Simulation summary

## ordered Sn₀.₂₅Si₀.₇₅ (space group Pmmn, orthorhombic)
PET-OMat-S (machine-learned potential) results
volume per atom: 24 Å³ per atom